Calculated properties

Within HSE06-D3(BJ)//r2SCAN+rVV10, the etch step *NH2 + *NH → *N + NH3(g) (NH3 forming from NH2 and a neighbouring NH; once the site has reacted with 3 HF) on clean β-Si3N4(0001) (1.50 nm^2 surface supercell) (remark: not checked against measurements; the initial surface may have a lower form; the surface is metastable, as it has a lower form) is found to have a reaction energy to the separated products of 2.23 eV and a surface reaction energy before product desorption of -0.31 eV.
Within r2SCAN+rVV10, the reaction H(surface) + HI(g) → I(surface) + H2(g) on Si(111), H-capped at every top Si atom, with I in place of 2.6 H per nm² (1.15 nm^2 surface supercell) (remark: this method missed its lab check on metals) is found to have a ΔEr averaged over coverage from 0 to this value of -1.00 eV and an avg. reaction energy, initial coverage 0.9 nm⁻², final coverage as stated of -1.00 eV.
a germanium dangling bond back-bonded to three germanium atoms near the interface of GeO2 with Ge(001) (1.5 Å into the Ge from interface 2, total charge 0, reaction: Ge-H → H in one of that atom's back bonds) was studied in r²SCAN (remark: one path at one site in one model; only H's modes are counted; not checked against measurements), where its ZPE correction to Ea,fwd with ordinary hydrogen (protium) equals -0.060 eV, its zero-point correction to the forward migration or reaction barrier for ²H equals -0.043 eV, its ZPE(transition state) − ZPE(final state) for hydrogen equals -0.021 eV, its zero-point energy correction to the reverse barrier for deuterium equals -0.015 eV, its ZPE correction to the reaction energy (H) equals -0.040 eV and its zero-point energy correction to the reaction energy, with deuterium equals -0.028 eV.
Within transition-state theory on HSE06-D3(BJ)//r2SCAN+rVV10, the reaction [C2H3O2]* + TiCl4 → Cl* + [C2H3O2]TiCl3 at a full inhibitor layer of acetic acid (bound by AcOH + OH* → C2H3O2* + H2O; 3.4 per nm²), less one molecule per cell, on amorphous SiO2 with 4.1 OH per nm² (1.45 nm² cell, gas at 10 Pa) (remark: not checked against measurements; an unconfirmed saddle; one patch of a glass that a learned potential made; the slab has a lower form; with estimated vibrations) is found to have a log10 of the forward rate constant from the adsorbed state (s⁻¹) at 250 °C of -1.6.
A Ga atom (bonded to 4 O; 3.04 Å from the defect) at interstitial H (charge +1; as a hydroxyl; nearest metals Ga at 2.5 Å, Zn at 2.5 Å, Zn at 2.5 Å, Zn at 2.6 Å and Ga at 3.0 Å) in amorphous InGaZnO4 was studied in r²SCAN (remark: not checked against measurements; a learned potential made the glass; without the cell's charged background, about 0.2 eV higher per unit of positive charge; with the core hole its sign may differ), where its initial-state ΔBE(Ga 1s) vs. the Ga mean in the defect-free film equals 0.22 eV and its defect-induced initial-state shift in the Ga 1s binding energy of the same atom equals 0.12 eV.
Within HSE06, a F(O) center in theta-Al2O3 (charge 0, spin 1/2, on the O site with 3 Al at a mean 1.79 Å, about Cs symmetry, nucleus: F with 3 Al at 1.81 to 1.98 Å, part of the defect, 1.97 Å from the atom with the most spin) (remark: this charge is never the stable one; in a test radical the isotropic part was over 25% off the all-electron value) is found to have a ¹⁹F principal hyperfine coupling constant (smallest in magnitude) of 1612 MHz, a ¹⁹F principal hyperfine coupling constant (intermediate in magnitude) of 1615 MHz, a principal fluorine-19 hyperfine coupling of greatest magnitude of 1955 MHz and a core contribution to the ¹⁹F Fermi-contact hyperfine coupling of -44.1 MHz.
A Si atom (bonded to 4 N at 1.68 to 1.82 Å; 3.1 Å from the defect's centre; 6.9 Å into the amorphous Si3N4 from the interface) at an N vacancy (charge -1; 4.6 Å into the amorphous Si3N4 from the interface) in a stack of SiO2/Si3N4 stack was studied in HSE06 ΔSCF (remark: atoms' shifts narrowly missed their lab check; one small model of the interface; the frozen core made Si's shifts 12% too large in test molecules), where its change in the same atom's Si 2p binding energy on introducing the defect equals -0.61 eV.
AlCl3 adsorbed on fluorinated anatase TiO2(001), with 4.7 terminal F per nm² (molecular adsorption, coverage 0.78 nm⁻²) was studied in ωB97M-V//r2SCAN+rVV10 (remark: not checked against measurements; the real surface's reconstruction is left out), where its adsorption energy referenced to half a gas-phase Al2Cl6 molecule equals -1.13 eV.
A freestanding 1.1 nm (11-20) film of Os [P63/mmc] (8-atomic-layer film with current flowing along [1-100] at 300 K) was studied in RPBE on rescaled r2SCAN geometries (remark: not checked against measurements; the relaxation wasn't fully converged; functionals differ widely on its moments), where its ballistic conductance per unit width equals 10.3 G₀/nm, its ballistic conductance per unit cross-sectional area equals 0.722 ×10¹⁵ S/m², its specific ballistic conductance (G/A) divided by its bulk value equals 0.646 and its conductivity ratio σ/σ_bulk assuming equal, constant relaxation times equals 0.211.
Within r2SCAN+rVV10//rev-vdW-DF2, Mo(ads) on Mo(321) (C precoverage: 7.2 atoms per nm²) (cell cross-section 1.11 nm^2) (remark: the same calculation in rev-vdW-DF2 missed its lab check on clean surfaces; the surface itself rearranges) is found to have a formation energy with solid elemental Mo as reference of -0.82 eV and a ΔE_ads relative to the clean surface (positive = weaker adsorption) of -1.40 eV.
CH3CHNH* dissociation to CH3CNH* + H* at the (111) surface of rhodium was studied in harmonic transition-state theory on r2SCAN+rVV10//rev-vdW-DF2 (remark: the same calculation in rev-vdW-DF2 missed its lab check on barriers; the slab's lower magnetic state isn't used), where its log10(kf/s⁻¹) at 200 °C equals 10.9, its log10(kf/s⁻¹) at 300 °C equals 11.3, its log10(kf/s⁻¹) at 400 °C equals 11.6, its log10 of the reverse rate constant in s⁻¹ at 300 °C, per site at unit coverages equals 5.8 and its log10 of the reaction probability per gas-surface collision at 300 °C equals 0.0.
Within B2GP-PLYP-D3(BJ)//ωB97X-D3(BJ), the gas-phase dissociative ionization e⁻ + SnCl2(OtBu) → SnCl(OtBu) + Cl⁺ + 2 e⁻ (remark: not checked against measurements) is found to have a thermochemical threshold Eth(0 K) of 14.63 eV.
Within optB88-vdW//r2SCAN+rVV10, the reaction O-H* + Hf(NEtMe)4 → O-Hf(NEtMe)3* + HNEtMe (Hf(NEtMe)4 = tetrakis(ethylmethylamido)hafnium) at a full inhibitor layer of aniline (bound by aniline + OH* → C6H6N* + H2O; 4.2 per nm²) on a-HfO2 slab with 6.7 surface OH per nm² (simulation cell cross-section 1.19 nm²) (remark: not checked against measurements; a surface atom is drawn up, over an unknown barrier; an unconfirmed saddle; crowded by its periodic images; one patch of a glass that a learned potential made) is found to have a reaction barrier from the adsorbed state of 2.10 eV.
Within r²SCAN, the hcp Ru(0001) / 4 atomic planes of fcc Al(111) / hcp Ru(0001) junction (bottom-to-top order, ≤2.8% strain, close-packed directions aligned) (remark: this method missed its lab check; an idealized interface) is found to have a thermodynamic work of adhesion, Al/upper Ru interface of 4.83 J/m².
Within B2GP-PLYP-D3(BJ)//ωB97X-D3(BJ), the gas-phase dissociative ionization e⁻ + GeMe3(NHtBu) → GeMe3⁺ + NHtBu + 2 e⁻ (remark: not checked against measurements) is found to have a thermochemical threshold Eth(0 K) of 9.82 eV.
The reaction SnCl2(g) + H* → SnHCl2* (insertion in a surface bond) at a surface Ge atom on hydrogen-covered germanium (110) surface (periodic surface cell, 1.36 nm²) was studied in r2SCAN+rVV10, where its transition-state interatomic distance of the Sn–Ge bond made in the reaction equals 2.76 Å, its transition-state interatomic distance of the Sn–H bond made in the reaction equals 1.87 Å, its d(Ge–H) at the TS (bond cleaved) equals 2.28 Å and its lower bound on the imaginary mode frequency at the first-order saddle point equals 256 cm-1.
Within HSE06 (relaxed in HSE06), interstitial O in amorphous In-Ga-Zn oxide (In:Ga:Zn = 4:1:1) (at a site where it rests at charge 0 as a peroxide ion, with O bonded to In at 2.10 Å, In at 2.37 Å, and O bonded to In at 2.23 Å, In at 2.28 Å) (remark: a learned potential made the glass; not checked against measurements, and a related check on crystals missed; one site in one model; a lower form of another sort isn't counted) is found to have a (0/−) level's depth below the conduction band minimum of 0.48 eV, a (−/2−) level's depth below the conduction band minimum of 1.51 eV, a (0/−) level relative to the valence band maximum of 1.92 eV and a (−/2−) level relative to the valence band maximum of 0.88 eV.
a substitutional gallium impurity on a host site 4.6 Å below the stepped (211) face of iridium was studied in BEEF-vdW on rescaled rev-vdW-DF2 geometries (remark: the same calculation in rev-vdW-DF2 missed its lab check on pure metals), where its ΔE_sub (Ga from GaH3(g) − 3/2 H2(g), Ir to Ir(s)) equals -1.55 eV.
α-PbO2-type TiO2 with 1 Be for Ti and 1 O vacancy in 8 formula units (lowest arrangement found, stress-free, space group P1) was studied in HSE06 on r2SCAN+rVV10 geometries (remark: not checked against measurements; the α-PbO2-type cell is partly reconstructed; the α-PbO2-type cell's phonons weren't tested), where its calculated band gap Eg equals 4.28 eV.
the scandium–cesium neutral-atom pair in isolation (lowest-lying state found, measured from the free-atom dissociation limit) was studied in scalar-relativistic LDA (remark: not checked against measurements), where its potential energy of interaction with the atoms 2 Å apart equals 4.126 eV, its potential energy of interaction with the atoms 2.2 Å apart equals 1.534 eV, its potential energy of interaction with the atoms 2.4 Å apart equals 0.333 eV, its potential energy of interaction with the atoms 2.6 Å apart equals -0.231 eV, its potential energy of interaction with the atoms 2.8 Å apart equals -0.525 eV and its potential energy of interaction with the atoms 3 Å apart equals -0.685 eV.
Within r2SCAN+rVV10, lutetium-doped wurtzite AlN (8.33% of cation sites) ((0001) film, εxx = εyy = 0%, single SQS cell (Al44Lu4N48)) is found to have a cell volume per cation of 21.61 Å3, a ratio of lattice constants c/a of 1.587, a ⟨u⟩ of 0.3842 and an average biaxial film stress σf (compressive negative) of 0.0 GPa.
polar Pca2₁ HfO2 containing Yb on 12.5% of cation sites together with compensating O-site vacancies on 3.12% of O sites (unstressed, a single quasi-random Hf28Yb4O62 supercell, uniform P reversal in which polar and spacer layers trade places) was studied in r2SCAN+rVV10 (remark: not checked against measurements), where its ferroelectric switching barrier equals 50.3 meV per formula unit, its energy offset of the reversed-polarization state from the starting state, without dopant migration equals 37.6 meV per formula unit and its half the switched polarization along c equals 44.4 μC/cm2.
An O atom (bonded to 2 In and 2 Zn; 3.64 Å from the defect) at interstitial H (charge -1; as H on metal; nearest metals Zn at 1.7 Å, Zn at 1.8 Å, Zn at 2.5 Å, Zn at 2.6 Å and Zn at 3.0 Å) in amorphous In-Zn oxide (In:Zn = 1:3) was studied in HSE06 on r2SCAN geometries (remark: such values missed their lab check; a learned potential made the glass; usually not the lowest form at this charge; includes a lasting rearrangement of the glass; the sign means little, as η is near 1), where its ¹⁷O NMR quadrupolar coupling parameter C_Q equals -3.08 MHz.
Within B2GP-PLYP-D3(BJ)//ωB97X-D3(BJ), gaseous Ti(NH2)⁻ (triplet, anion of: amidotitanium) (remark: the singlet is spin-contaminated, so the true gap is probably about twice this) is found to have a singlet–triplet electronic energy gap (ES − ET) of 0.47 eV.